{"compound": "KBiS2", "space_group": "R-3m", "system": "(11-20) surface, 8.2 Å film", "method": "LAK", "remark": "doubtful: it includes the strain energy of another functional's geometry", "γ_surf [J m⁻²]": 0.31}
{"compound": "Mg3P2", "space_group": "P-3m1", "system": "(11-20) surface, 12.4 Å film", "method": "DFT-r2SCAN", "electron affinity (EA) [eV]": 3.03}